Computed values

monoclinic K2NH5 (Cm, No. 8) by HLE17 (remark: doubtful) → conduction-band effective mass 2.58 m₀
triclinic BiSbSe4 (P-1, No. 2) by rev-vdW-DF2 → mean atomic volume 28.9 Å³ per atom
orthorhombic YWN3 (Ama2, No. 40) by MACE-MPA-0 (machine-learned potential) → mean atomic volume 15.1 Å³ per atom
trigonal InSnBi(11-20) surface (P3m1, No. 156), 6.8 Å film by GGA-PBEsol (remark: doubtful) → density of electronic states g(E) within roughly 0.2 eV on either side of the Fermi level 0.379 states/eV per atom